| Compound | Method | Remark | Mass per unit volume [g/cm^3] | ⟨CN⟩ | Mean nearest-neighbour bond distance [Å] | Formation energy E_f [eV per atom] |
|---|---|---|---|---|---|---|
| a-Ca–Ti–W (70 at.% Ca, 20 at.% Ti and 10 at.% W) | r2SCAN meta-GGA | a learned potential made the glass | 2.646 | 12.1 | 3.621 | 0.254 |